Relaxed structures from a DFT study of these cases:
- an O vacancy with added F near the interface of amorphous La2O3 on amorphous SiO2
- an O vacancy near the interface of amorphous La2O3 on amorphous SiO2

They can include metastable forms and reference structures, such as a clean host or a free molecule. Learned potentials proposed many of the starting structures, and made any amorphous part.

A periodic cell (FLa36O123Si35, net moment 1 μB), relaxed in r2SCAN:
195
Lattice="11 0 0 0 11 0 0 0 26.0342" pbc="T T T"
O 4.595 5.691 0.008
Si 1.334 3.855 0.053
La 4.897 10.387 0.095
O 5.725 8.038 0.267
La 1.294 0.84 0.42
O 0.957 8.142 0.375
O 7.381 10.774 0.563
O 9.946 0.37 0.812
La 8.698 2.922 0.762
O 2.703 3.328 0.824
O 0.089 3.244 0.886
La 10.301 6.398 0.899
O 3.001 10.472 1.115
La 2.801 6.866 1.383
O 6.059 3.135 1.542
O 8.759 4.916 2.161
La 7.243 8.891 2.422
O 5.372 10.453 2.452
O 0.862 6.032 2.586
O 9.526 8.28 2.583
O 1.27 0.927 2.828
O 8.609 1.962 2.831
La 6.451 5.197 2.758
O 4.089 5.572 2.933
La 10.071 0 3.297
La 2.718 3.594 3.346
O 2.788 8.204 3.338
La 3.027 10.569 3.433
La 6.369 1.4 3.489
O 6.442 7.381 3.993
O 4 1.893 4.075
La 9.671 3.821 4.199
La 0.232 7.558 4.191
O 7.892 10.23 4.329
O 6.954 3.873 4.499
O 0.577 9.854 4.836
O 1.006 3.508 4.873
La 4.06 7.054 4.901
O 10.067 1.553 5.073
O 3.611 4.801 5.613
O 10.075 5.692 5.588
O 6.268 1.269 5.892
La 1.179 1.3 6.009
O 1.864 7.241 5.967
La 7.501 8.57 6.004
La 5.416 3.501 6.229
La 8.505 1.05 6.597
La 1.426 5.024 6.664
O 2.85 10.671 6.729
O 5.282 8.27 6.765
La 1.178 9.088 7.232
O 9.397 8.135 7.385
O 8.771 3.202 7.534
La 5.033 10.717 7.634
O 10.671 0.175 7.696
La 8.858 5.759 7.728
O 7.415 10.239 7.682
O 1.456 2.816 7.778
O 6.35 5.021 7.911
O 5.056 2.108 8.317
O 10.932 5.33 8.544
O 2.957 5.377 8.921
La 4.625 7.047 8.853
O 2.371 8.171 9.006
La 7.042 3.103 9.244
La 9.298 9.828 9.214
La 10.569 2.918 9.254
La 3.174 3.043 9.373
O 4.872 9.363 9.739
O 8.844 1.409 9.946
O 8.636 4.565 10.116
La 1.16 6.29 10.242
O 0.133 8.993 10.578
O 2.461 1.214 10.748
O 1.157 3.82 10.742
La 2.587 9.879 10.825
O 5.723 6.696 11.113
O 6.491 2.404 11.513
O 8.383 9.964 11.468
O 4.138 3.805 11.563
La 6.264 8.914 11.599
F 2.9 7.494 11.673
La 8.085 5.488 12.048
La 8.501 1.218 12.187
Si 5.392 3.175 12.397
O 4.703 10.537 12.431
La 1.972 2.658 12.532
O 10.753 6.349 12.585
La 10.212 8.845 12.678
La 4.305 6.04 12.903
O 10.996 1.537 12.984
O 1.548 9.807 13.075
O 8.844 3.497 13.182
O 6.05 4.447 13.15
O 1.979 5.035 13.32
O 4.623 2.098 13.386
O 8.174 7.619 13.364
Si 4.7 0.488 13.709
Si 0.592 5.698 13.816
O 5.671 7.746 13.886
O 9.476 10.785 14.018
Si 10.578 0.881 14.423
O 3.319 0.29 14.54
Si 2.032 10.289 14.524
O 6.082 0.312 14.584
Si 7.12 7.777 14.592
Si 9.425 3.599 14.677
O 10.684 4.639 14.674
O 0.953 6.923 14.892
O 0.845 0.195 15.21
O 9.928 2.152 15.254
O 3.52 6.44 15.449
O 2.481 8.988 15.402
O 7.376 9.165 15.4
O 8.228 4.13 15.659
O 7.389 6.623 15.711
Si 2.211 7.446 15.753
Si 6.69 10.529 15.877
O 5.606 4.809 16.168
Si 7.211 5.168 16.36
Si 4.205 5.467 16.615
O 7.782 0.422 16.674
O 3.081 4.351 16.95
O 5.445 10.23 16.875
O 2.064 7.382 17.37
O 0.957 2.91 17.722
O 4.452 6.432 17.89
Si 8.271 1.161 18.016
O 7.569 5.168 17.957
O 9.881 1.348 18.083
O 7.544 2.598 18.164
Si 2.366 3.556 18.166
Si 3.304 7.461 18.427
Si 5.185 9.896 18.427
O 3.404 2.397 18.597
O 3.904 8.935 18.553
Si 10.737 2.56 18.737
O 9.74 3.836 18.902
Si 8.116 3.945 18.871
O 6.522 9.18 19.048
O 4.844 0.261 19.232
O 7.871 0.359 19.354
O 1.962 4.538 19.399
Si 3.762 1.329 19.754
O 2.818 6.96 19.858
Si 7.598 9.928 20.012
O 2.427 0.549 20.232
O 0.349 2.166 20.196
O 9.034 9.205 20.256
O 7.594 4.039 20.399
Si 2.502 5.538 20.546
O 4.388 2.188 20.982
Si 1.097 1.002 21.055
O 3.86 4.85 21.089
O 0.316 8.184 21.241
O 0.053 10.784 21.151
Si 10.254 9.4 21.334
O 6.812 10.143 21.403
O 1.478 5.905 21.756
Si 4.389 3.544 21.86
Si 7.444 3.776 21.98
Si 1.322 7.452 22.284
O 2.847 8.063 22.276
O 5.872 3.843 22.388
O 1.626 1.531 22.494
O 7.991 2.31 22.455
O 8.172 4.947 22.799
O 9.553 9.412 22.78
Si 6.296 10.053 22.899
O 4.748 9.64 23.112
O 3.475 3.333 23.183
Si 3.865 8.323 23.484
O 6.368 0.506 23.608
Si 2.443 2.172 23.746
O 7.169 8.972 23.723
O 4.892 7.133 23.837
O 0.821 7.707 23.796
Si 7.558 1.608 23.866
Si 8.753 8.66 23.939
O 9.013 7.085 23.98
Si 8.338 5.626 24.257
O 8.796 0.8 24.557
O 1.337 2.946 24.668
O 0.95 10.272 24.747
O 3.358 1.305 24.758
O 7.004 2.683 24.902
O 3.047 8.626 24.867
O 6.9 5.922 24.981
Si 1.337 8.765 24.984
O 9.239 4.844 25.294
Si 5.546 6.766 25.306
O 9.158 9.246 25.39
La 4.857 3.399 25.702
O 1.341 5.431 25.899
Si 8.819 10.78 25.874

A periodic cell (FLa36O123Si35, net moment 1 μB), relaxed in r2SCAN:
195
Lattice="11 0 0 0 11 0 0 0 26.0342" pbc="T T T"
Si 1.312 3.927 0.049
La 4.889 10.428 0.096
O 5.699 8.086 0.255
O 0.915 8.217 0.339
La 1.329 0.901 0.433
O 7.397 10.843 0.609
La 8.67 3.01 0.75
O 9.966 0.455 0.787
O 2.689 3.397 0.804
O 0.073 3.319 0.895
La 10.268 6.484 0.898
O 2.985 10.475 1.081
La 2.761 6.997 1.362
O 6.075 3.24 1.538
O 8.71 5.01 2.164
La 7.243 8.958 2.499
O 5.352 10.522 2.453
O 0.809 6.101 2.605
O 9.524 8.335 2.565
O 8.598 2.061 2.825
O 1.33 1.068 2.876
La 6.433 5.239 2.88
O 4.064 5.689 2.901
La 10.078 0.09 3.239
La 2.689 3.771 3.285
O 2.686 8.277 3.341
La 6.364 1.462 3.429
La 3.047 10.607 3.48
O 4.095 2.231 4.093
La 9.687 3.923 4.144
O 6.413 7.436 4.068
La 0.162 7.628 4.22
O 7.93 10.35 4.266
O 6.971 3.935 4.625
O 0.516 9.97 4.793
O 1.008 3.691 4.886
La 3.979 7.137 4.912
O 10.133 1.679 5.01
O 9.948 5.767 5.615
O 3.595 4.937 5.653
O 6.223 1.228 5.827
La 1.245 1.535 5.811
O 3.04 10.779 5.954
O 1.804 7.38 6.05
La 5.249 3.336 6.176
La 7.371 8.426 6.154
La 8.463 0.907 6.374
La 1.431 5.164 6.757
O 5.154 8.251 6.76
La 1.308 9.46 7.022
O 8.718 2.941 7.615
La 4.82 10.611 7.581
O 1.603 2.848 7.721
La 8.709 5.394 7.722
O 7.509 10.242 7.711
O 10.659 0.359 7.786
O 6.136 4.626 8.09
O 7.494 7.275 8.15
O 4.954 1.906 8.351
O 10.87 5.176 8.589
O 2.741 10.078 8.641
La 5.23 6.787 8.818
O 2.893 5.537 8.974
La 10.627 2.66 9.125
La 9.348 9.926 9.229
La 7.008 2.75 9.275
La 3.237 3.114 9.394
O 5.076 9.09 9.853
O 8.957 1.253 10.121
O 8.489 4.435 10.119
La 1.055 6.049 10.361
O 0.01 8.518 10.48
O 1.14 3.683 10.721
La 2.93 10.006 10.839
O 2.679 1.313 10.923
O 6.016 6.545 11.187
F 2.978 7.447 11.411
O 8.506 9.818 11.46
O 6.537 2.395 11.634
O 4.186 3.827 11.614
La 6.379 8.842 11.659
La 8.044 5.305 12.08
La 8.53 1.117 12.32
O 4.915 10.594 12.406
Si 5.406 3.169 12.479
La 1.985 2.631 12.586
O 10.658 6.218 12.638
La 10.305 8.724 12.657
La 4.323 6.052 12.831
O 0.025 1.441 13.021
O 1.593 9.734 13.039
O 1.982 5.078 13.195
O 8.868 3.37 13.257
O 6.034 4.436 13.265
O 8.191 7.579 13.342
O 4.627 2.095 13.46
Si 4.796 0.484 13.724
Si 0.593 5.615 13.821
O 5.687 7.71 13.899
O 9.556 10.656 14.064
O 3.414 0.156 14.502
Si 10.647 0.769 14.461
Si 2.099 10.192 14.487
O 6.177 0.33 14.604
Si 7.151 7.732 14.583
Si 9.494 3.485 14.73
O 10.812 4.46 14.675
O 0.955 6.833 14.895
O 0.945 0.11 15.214
O 9.975 2.029 15.303
O 2.536 8.873 15.342
O 3.543 6.335 15.412
O 7.386 9.123 15.402
O 8.33 4.094 15.705
O 7.437 6.569 15.684
Si 2.241 7.347 15.729
Si 6.75 10.507 15.895
O 5.669 4.747 16.189
Si 7.27 5.127 16.363
Si 4.258 5.404 16.602
O 7.853 0.381 16.695
O 5.487 10.254 16.878
O 3.132 4.292 16.953
O 2.096 7.311 17.345
O 0.976 2.894 17.726
O 4.493 6.405 17.852
Si 8.302 1.152 18.037
O 7.619 5.17 17.959
O 9.91 1.328 18.138
O 7.585 2.599 18.157
Si 2.382 3.545 18.179
Si 3.344 7.43 18.392
Si 5.193 9.891 18.419
O 3.92 8.916 18.48
O 3.4 2.389 18.653
Si 10.768 2.555 18.76
O 9.773 3.833 18.915
Si 8.152 3.945 18.876
O 6.523 9.175 19.052
O 4.828 0.237 19.243
O 7.846 0.373 19.367
O 1.956 4.571 19.368
Si 3.763 1.307 19.795
O 2.878 6.962 19.84
Si 7.588 9.937 20.019
O 0.393 2.187 20.217
O 2.432 0.526 20.279
O 9.03 9.229 20.252
O 7.615 4.059 20.394
Si 2.511 5.551 20.528
O 4.403 2.161 21.02
Si 1.105 1.012 21.09
O 3.849 4.824 21.062
O 0.307 8.216 21.216
O 0.035 10.817 21.18
Si 10.241 9.426 21.338
O 6.8 10.151 21.406
O 1.49 5.947 21.732
Si 4.393 3.542 21.862
Si 7.449 3.822 21.978
O 2.839 8.119 22.247
Si 1.321 7.495 22.26
O 5.874 3.872 22.369
O 1.632 1.56 22.519
O 8.01 2.367 22.462
O 8.151 5.012 22.795
O 9.527 9.426 22.776
Si 6.27 10.12 22.899
O 4.718 9.718 23.098
O 3.482 3.366 23.19
Si 3.85 8.388 23.46
O 6.342 0.587 23.573
Si 2.439 2.222 23.766
O 4.898 7.214 23.801
O 0.804 7.769 23.764
O 7.14 9.069 23.764
Si 7.544 1.665 23.862
O 8.942 7.146 24.022
Si 8.719 8.724 23.96
Si 8.285 5.675 24.266
O 8.767 0.844 24.555
O 1.324 3.012 24.665
O 0.95 10.35 24.721
O 3.349 1.365 24.789
O 3.023 8.669 24.841
O 6.989 2.741 24.896
O 6.828 5.923 24.975
Si 1.316 8.836 24.951
O 9.203 4.905 25.296
Si 5.5 6.824 25.288
O 9.157 9.315 25.398
La 4.856 3.501 25.705
O 1.311 5.504 25.908
Si 8.818 10.847 25.885
O 4.491 5.778 25.983

A periodic cell (FLa36O123Si35, charge -1), relaxed in r2SCAN:
195
Lattice="11 0 0 0 11 0 0 0 26.0342" pbc="T T T"
O 4.569 5.764 0.033
Si 1.355 3.905 0.071
La 4.868 10.454 0.105
O 5.72 8.101 0.266
O 0.916 8.194 0.371
La 1.31 0.885 0.464
O 7.382 10.843 0.567
O 9.949 0.434 0.813
La 8.693 2.994 0.806
O 2.712 3.338 0.835
O 0.098 3.298 0.885
La 10.307 6.43 1.001
O 2.976 10.476 1.096
La 2.79 7.018 1.435
O 6.109 3.224 1.517
O 8.746 4.948 2.236
La 7.219 8.956 2.436
O 5.359 10.548 2.443
O 9.477 8.241 2.599
O 0.866 6.136 2.69
La 6.409 5.268 2.802
O 1.277 1.005 2.883
O 8.582 2.005 2.854
O 4.048 5.651 2.944
La 10.064 0.06 3.299
La 2.62 3.764 3.355
O 2.843 8.307 3.363
La 6.355 1.48 3.465
La 3.049 10.622 3.522
O 6.405 7.446 3.982
O 4.088 2.24 4.108
O 7.901 10.231 4.34
La 9.523 3.864 4.354
La 0.039 7.555 4.359
O 6.915 3.951 4.533
O 0.455 9.886 4.843
O 0.942 3.603 4.963
La 3.998 7.127 4.962
O 10.062 1.593 5.063
O 3.537 4.897 5.649
O 9.969 5.74 5.663
O 6.284 1.324 5.826
La 1.173 1.458 5.96
La 7.509 8.53 5.999
O 3.026 10.721 5.963
O 1.805 7.344 6.08
La 5.263 3.4 6.154
La 8.491 0.962 6.58
La 1.406 5.11 6.769
O 5.272 8.17 6.79
O 9.631 8.279 7.099
La 1.147 9.372 7.094
O 8.79 3.138 7.548
O 7.359 10.186 7.606
La 4.802 10.569 7.555
O 10.655 0.361 7.692
O 1.543 2.847 7.822
O 6.332 4.954 7.957
La 8.8 5.846 7.958
O 4.951 2.05 8.298
O 10.906 5.262 8.633
O 2.673 10.109 8.645
La 5.1 6.779 8.848
O 2.979 5.495 8.984
La 9.227 9.5 9.104
La 10.528 2.766 9.196
La 7.023 2.963 9.186
O 7.749 7.609 9.34
La 3.196 3.078 9.465
O 4.991 9.066 9.771
O 8.719 1.382 9.997
O 8.614 4.493 10.107
La 1.073 6.091 10.414
O 0.061 8.351 10.401
O 1.142 3.668 10.802
La 3.025 9.995 10.811
O 2.759 1.295 11.022
O 5.859 6.388 11.21
F 3.001 7.442 11.368
La 6.562 8.672 11.39
O 8.604 9.822 11.425
O 6.482 2.671 11.517
O 4.02 3.873 11.799
La 8.018 5.271 12.074
La 8.377 1.061 12.178
O 5.344 10.676 12.233
Si 5.357 3.25 12.514
La 1.935 2.568 12.634
O 10.707 6.199 12.589
La 10.328 8.677 12.608
O 10.892 1.419 12.806
La 4.318 6.12 12.877
O 1.614 9.625 12.932
O 8.775 3.312 13.22
O 8.205 7.551 13.292
O 5.974 4.486 13.354
O 4.744 2.045 13.452
Si 4.986 0.43 13.59
Si 0.668 5.505 13.759
O 5.712 7.76 13.845
O 9.609 10.588 14.039
O 3.573 10.944 14.217
Si 10.643 0.775 14.29
Si 2.154 10.165 14.335
Si 7.169 7.718 14.535
O 6.266 0.296 14.614
Si 9.428 3.457 14.681
O 10.642 4.538 14.671
O 1.095 0.281 14.927
O 0.951 6.806 14.867
O 10.016 2.013 15.193
O 2.449 8.912 15.338
O 3.532 6.38 15.429
O 7.434 9.061 15.43
O 7.425 6.496 15.594
O 8.235 3.969 15.693
Si 2.191 7.369 15.716
Si 6.795 10.455 15.897
O 5.626 4.743 16.217
Si 7.242 5.079 16.323
Si 4.23 5.432 16.609
O 7.873 0.327 16.739
O 5.506 10.207 16.86
O 3.092 4.329 16.953
O 2.077 7.353 17.342
O 0.978 2.888 17.734
O 7.619 5.146 17.922
O 4.468 6.421 17.869
Si 8.311 1.132 18.06
O 9.919 1.324 18.137
O 7.584 2.574 18.186
Si 2.376 3.557 18.179
Si 3.319 7.452 18.394
Si 5.205 9.888 18.407
O 3.92 8.93 18.506
O 3.413 2.408 18.631
Si 10.768 2.552 18.762
O 9.774 3.829 18.909
Si 8.15 3.94 18.865
O 6.536 9.181 19.052
O 4.845 0.254 19.207
O 7.879 0.368 19.409
O 1.952 4.564 19.387
Si 3.784 1.324 19.769
O 2.844 6.971 19.839
Si 7.596 9.926 20.037
O 0.391 2.183 20.223
O 2.452 0.548 20.265
O 9.036 9.211 20.276
O 7.635 4.078 20.394
Si 2.51 5.556 20.535
O 4.431 2.179 20.99
Si 1.122 1.012 21.085
O 3.857 4.838 21.063
O 0.317 8.207 21.242
O 0.063 10.803 21.165
Si 10.256 9.422 21.352
O 6.785 10.124 21.412
O 1.498 5.939 21.75
Si 4.412 3.55 21.851
Si 7.469 3.823 21.979
Si 1.331 7.485 22.287
O 2.851 8.105 22.273
O 5.891 3.889 22.356
O 1.645 1.549 22.52
O 8.013 2.358 22.453
O 8.182 4.99 22.819
O 9.549 9.447 22.792
Si 6.284 10.099 22.917
O 4.734 9.695 23.136
O 3.506 3.346 23.176
Si 3.854 8.371 23.497
O 6.368 0.571 23.577
Si 2.461 2.209 23.767
O 4.883 7.184 23.843
O 0.817 7.749 23.791
O 7.161 9.038 23.756
Si 7.563 1.661 23.866
O 8.984 7.138 23.986
Si 8.744 8.713 23.963
Si 8.324 5.677 24.282
O 8.794 0.841 24.548
O 1.365 3.019 24.666
O 0.942 10.326 24.745
O 3.368 1.342 24.782
O 7.007 2.739 24.894
O 3.024 8.664 24.87
O 6.868 5.957 24.979
Si 1.315 8.816 24.988
O 9.222 4.916 25.335
Si 5.528 6.822 25.321
O 9.159 9.305 25.404
La 4.867 3.478 25.727
Si 8.819 10.843 25.88
O 1.373 5.484 25.969

A periodic cell (FLa36O123Si35, charge +3), relaxed in HSE06:
195
Lattice="11 0 0 0 11 0 0 0 26.0342" pbc="T T T"
O 4.729 5.824 0.262
O 0.973 8.178 0.32
O 5.792 8.189 0.283
La 1.383 0.858 0.383
O 7.468 10.865 0.602
O 2.791 3.331 0.744
O 10.023 0.451 0.846
La 8.793 3.008 0.762
O 0.209 3.331 0.928
La 10.364 6.449 0.851
O 3.068 10.482 1.054
La 2.829 7.149 1.37
O 6.051 3.249 1.536
O 8.775 4.926 2.223
La 7.32 9.017 2.404
O 5.421 10.692 2.412
O 9.508 8.178 2.498
O 0.982 6.158 2.553
La 6.363 5.32 2.689
O 8.627 2.05 2.904
O 1.375 0.958 2.973
La 2.366 4.025 3.075
O 4.004 5.664 3.158
La 10.161 0.122 3.3
La 6.458 1.596 3.326
O 2.84 8.402 3.327
La 3.231 10.615 3.364
O 6.384 7.5 3.899
La 0.032 7.473 4.232
La 9.428 4.004 4.304
O 8.034 10.27 4.33
O 6.843 3.94 4.446
O 3.532 2.699 4.598
O 0.875 4.109 4.904
La 4.109 7.281 4.934
O 10.269 1.748 5.024
O 0.143 9.693 5.006
O 9.373 6.159 5.529
La 1.509 1.809 5.56
O 6.202 1.293 5.694
La 7.64 8.396 5.952
O 3.015 10.758 5.958
La 5.253 3.504 6.114
O 1.697 7.431 6.069
La 8.512 0.964 6.309
O 3.971 5.519 6.481
O 5.473 8.253 6.702
La 1.644 5.24 6.904
La 1.342 9.541 6.916
La 5.085 10.732 7.322
O 8.774 3.024 7.542
O 7.453 10.361 7.546
O 1.71 2.837 7.644
O 10.661 0.221 7.835
La 8.797 5.624 7.863
O 8.722 7.896 8.013
O 6.342 4.909 8.061
O 5.059 2.032 8.236
O 10.963 5.197 8.554
La 4.847 6.614 8.563
O 3.292 9.251 8.674
La 10.673 2.53 8.954
O 2.893 5.413 9.143
La 7.095 2.924 9.237
La 9.27 9.858 9.196
La 3.239 2.92 9.4
O 4.509 9.304 9.485
O 8.921 1.365 10.051
O 8.456 4.64 10.168
La 1.025 5.807 10.506
O 0.164 8.961 10.571
O 1.069 3.54 10.669
O 2.474 1.153 10.771
La 2.453 9.891 10.934
O 5.803 6.693 11.094
F 2.835 7.402 11.447
O 8.31 9.802 11.393
O 6.471 2.361 11.523
O 4.079 3.732 11.569
La 6.248 8.802 11.741
La 8.51 1.159 12.232
La 7.987 5.321 12.173
Si 5.335 3.091 12.397
O 4.666 10.428 12.412
La 1.926 2.557 12.56
O 10.561 6.259 12.651
La 10.176 8.78 12.674
La 4.24 5.999 12.812
O 0.019 1.42 13.046
O 1.838 5.032 13.077
O 1.449 9.691 13.113
O 8.813 3.361 13.227
O 5.943 4.385 13.154
O 4.564 1.988 13.345
O 8.053 7.629 13.276
Si 4.652 0.385 13.7
Si 0.508 5.611 13.814
O 5.616 7.668 13.868
O 9.463 10.677 13.976
O 3.241 0.192 14.479
Si 10.562 0.75 14.467
O 6.024 0.213 14.57
O 10.728 4.455 14.648
Si 7.07 7.722 14.588
Si 1.981 10.162 14.556
Si 9.423 3.469 14.718
O 0.936 6.795 14.878
O 0.793 0.032 15.268
O 9.892 2.014 15.275
O 2.492 8.845 15.348
O 3.493 6.294 15.384
O 7.315 9.105 15.393
O 7.415 6.531 15.624
O 8.253 4.07 15.668
Si 2.207 7.313 15.737
Si 6.663 10.488 15.899
O 5.631 4.749 16.159
Si 7.226 5.109 16.365
O 7.761 0.415 16.641
Si 4.217 5.383 16.598
O 5.445 10.204 16.911
O 3.107 4.269 16.954
O 2.071 7.285 17.343
O 0.966 2.867 17.721
O 4.466 6.403 17.821
O 7.594 5.139 17.948
Si 8.263 1.134 18.007
O 9.871 1.327 18.073
O 7.547 2.573 18.204
Si 2.378 3.496 18.18
Si 3.318 7.409 18.396
O 3.893 8.889 18.515
Si 5.179 9.846 18.462
O 3.411 2.34 18.614
Si 10.741 2.526 18.733
O 9.756 3.809 18.894
Si 8.138 3.926 18.887
O 6.506 9.117 19.082
O 4.84 0.201 19.275
O 7.864 0.287 19.307
O 1.982 4.495 19.399
Si 3.774 1.288 19.78
O 2.855 6.915 19.831
Si 7.613 9.875 20.005
O 0.355 2.14 20.188
O 2.439 0.522 20.269
O 9.057 9.173 20.257
O 7.64 4.073 20.42
Si 2.524 5.505 20.531
O 4.411 2.162 20.996
Si 1.102 0.992 21.059
O 3.879 4.823 21.08
O 0.391 8.203 21.203
O 0.052 10.786 21.171
Si 10.29 9.381 21.313
O 6.854 10.126 21.409
O 1.521 5.911 21.748
Si 4.421 3.528 21.847
Si 7.471 3.832 21.998
Si 1.392 7.467 22.242
O 2.933 8.043 22.278
O 5.894 3.848 22.396
O 1.639 1.544 22.493
O 8.037 2.387 22.51
O 8.149 5.027 22.842
O 9.612 9.36 22.773
Si 6.371 10.043 22.906
O 3.523 3.333 23.193
O 4.829 9.629 23.181
Si 3.916 8.319 23.506
O 6.469 0.494 23.632
Si 2.473 2.179 23.721
O 0.873 7.761 23.748
O 7.234 8.96 23.736
Si 7.606 1.651 23.893
O 4.896 7.116 23.952
Si 8.817 8.687 23.969
O 9.075 7.116 24.142
Si 8.352 5.667 24.304
O 8.875 0.911 24.604
O 1.361 2.959 24.65
O 3.376 1.314 24.752
O 0.986 10.327 24.758
O 3.069 8.667 24.862
Si 1.368 8.812 24.928
O 7.012 2.682 24.961
O 6.929 5.96 25.072
O 9.252 4.853 25.326
Si 5.611 6.861 25.407
O 9.22 9.347 25.389
La 4.917 3.553 25.622
O 1.461 5.472 25.916
Si 8.896 10.867 25.889
Si 1.416 3.893 26.028
La 4.963 10.511 26.027

A periodic cell (FLa36O123Si35, charge +1), relaxed in HSE06:
195
Lattice="11 0 0 0 11 0 0 0 26.0342" pbc="T T T"
O 4.649 5.846 0.19
La 4.939 10.486 0.151
O 0.939 8.214 0.338
O 5.754 8.185 0.303
La 1.363 0.93 0.393
O 7.432 10.87 0.626
O 2.703 3.406 0.734
O 9.987 0.507 0.828
La 8.711 3.089 0.775
O 0.109 3.38 0.868
La 10.28 6.504 0.9
O 3.005 10.522 1.12
La 2.767 7.087 1.383
O 5.921 3.33 1.516
O 8.679 5.008 2.194
O 9.56 8.231 2.491
O 5.37 10.683 2.484
O 0.88 6.159 2.574
La 7.359 9.1 2.551
La 6.24 5.438 2.697
O 1.333 1.194 2.858
O 8.492 2.098 2.855
La 2.37 3.962 3.127
O 3.911 5.715 3.13
La 10.143 0.319 3.269
La 6.288 1.732 3.327
O 2.594 8.36 3.314
La 3.037 10.617 3.476
O 6.327 7.582 3.914
La 0.288 7.759 4.123
La 9.324 4.167 4.326
O 6.731 4.098 4.413
O 8.252 10.155 4.456
O 3.507 2.532 4.569
O 0.701 10.153 4.8
O 0.882 4.082 4.935
O 10.147 1.896 4.969
La 4.072 7.45 5.059
O 6.367 1.503 5.579
La 1.328 1.882 5.581
O 9.258 6.184 5.572
O 3.526 9.943 5.838
La 7.72 8.275 6.038
O 1.622 7.506 6.102
La 5.239 3.514 6.187
La 8.462 0.954 6.323
O 3.95 5.527 6.406
O 5.579 8.044 6.87
La 1.684 5.302 6.97
La 1.497 9.689 6.963
O 8.791 3.036 7.547
O 1.736 2.839 7.614
O 7.523 10.263 7.551
La 5.078 10.353 7.646
O 10.675 0.284 7.677
La 8.811 5.565 7.93
O 6.402 4.808 8.04
O 8.814 7.842 8.087
O 5.16 1.935 8.232
O 10.97 5.062 8.604
O 2.87 10.773 8.601
La 4.947 6.561 8.708
La 10.654 2.57 8.938
O 2.776 5.888 9.045
La 7.081 2.861 9.242
La 9.377 9.845 9.153
La 3.159 2.139 9.354
O 4.907 8.918 9.682
O 8.959 1.309 10.01
O 8.505 4.554 10.198
La 1.118 5.667 10.534
O 0.273 8.903 10.472
O 1.198 3.355 10.637
La 2.636 9.721 10.793
O 2.597 0.925 11.186
O 5.942 6.464 11.153
O 8.424 9.752 11.33
O 4.123 3.568 11.397
O 6.495 2.196 11.504
F 2.885 7.305 11.579
La 6.285 8.74 11.55
La 8.548 1.081 12.189
La 7.979 5.283 12.17
Si 5.334 2.973 12.304
O 4.807 10.338 12.418
La 1.981 2.488 12.634
O 10.622 6.21 12.641
La 10.263 8.732 12.581
La 4.333 5.915 12.828
O 10.986 1.406 13.024
O 5.941 4.245 13.104
O 1.88 4.964 13.11
O 1.492 9.612 13.063
O 8.79 3.292 13.236
O 4.574 1.922 13.322
O 8.156 7.583 13.281
Si 4.703 0.321 13.668
Si 0.536 5.55 13.813
O 5.68 7.57 13.845
O 9.501 10.6 13.965
Si 10.576 0.702 14.433
O 3.302 0.099 14.457
Si 7.132 7.69 14.543
Si 2.012 10.109 14.489
O 6.054 0.222 14.595
O 10.733 4.392 14.632
Si 9.428 3.403 14.704
O 0.946 6.714 14.908
O 0.847 0.019 15.205
O 9.903 1.952 15.279
O 2.478 8.806 15.343
O 3.519 6.279 15.397
O 7.32 9.068 15.384
O 7.473 6.503 15.609
O 8.278 4.022 15.685
Si 2.213 7.277 15.728
Si 6.686 10.456 15.884
O 5.655 4.748 16.159
Si 7.261 5.091 16.345
Si 4.244 5.383 16.604
O 7.788 0.369 16.651
O 5.473 10.185 16.915
O 3.134 4.269 16.975
O 2.082 7.258 17.341
O 0.959 2.888 17.715
O 4.483 6.398 17.838
O 7.604 5.13 17.939
Si 8.271 1.118 17.999
O 9.878 1.317 18.084
O 7.554 2.56 18.19
Si 2.369 3.514 18.185
Si 3.324 7.405 18.387
O 3.889 8.891 18.504
Si 5.176 9.846 18.455
O 3.378 2.344 18.634
Si 10.741 2.527 18.727
O 9.75 3.802 18.904
Si 8.133 3.915 18.877
O 6.487 9.122 19.116
O 4.823 0.206 19.259
O 7.859 0.295 19.313
O 1.957 4.521 19.396
Si 3.761 1.286 19.786
O 2.85 6.935 19.83
Si 7.59 9.896 20.026
O 0.367 2.146 20.179
O 2.436 0.515 20.292
O 9.029 9.181 20.273
O 7.622 4.068 20.406
Si 2.509 5.53 20.529
O 4.409 2.167 20.99
O 3.868 4.833 21.049
Si 1.092 0.997 21.065
O 0.343 8.207 21.225
O 0.038 10.793 21.158
Si 10.258 9.4 21.33
O 6.838 10.178 21.424
Si 4.401 3.542 21.83
O 1.514 5.938 21.752
Si 7.449 3.856 21.99
Si 1.361 7.49 22.265
O 2.889 8.09 22.277
O 5.871 3.869 22.376
O 1.604 1.564 22.496
O 8.019 2.422 22.517
O 8.116 5.068 22.812
O 9.57 9.426 22.781
Si 6.315 10.118 22.914
O 4.773 9.691 23.13
O 3.478 3.367 23.153
Si 3.876 8.387 23.502
O 6.391 0.578 23.61
Si 2.423 2.234 23.721
O 0.844 7.79 23.765
O 7.185 9.057 23.763
Si 7.556 1.695 23.901
O 4.873 7.192 23.923
Si 8.766 8.75 23.974
O 9.002 7.173 24.078
Si 8.304 5.719 24.278
O 8.803 0.916 24.598
O 1.312 3.044 24.611
O 3.324 1.394 24.765
O 0.954 10.361 24.762
O 3.038 8.714 24.864
O 6.975 2.74 24.957
O 6.873 5.997 25.028
Si 1.335 8.849 24.954
O 9.207 4.92 25.301
Si 5.559 6.893 25.386
O 9.193 9.378 25.397
La 4.839 3.569 25.616
O 1.376 5.537 25.898
Si 8.851 10.897 25.903
Si 1.331 3.959 26.012
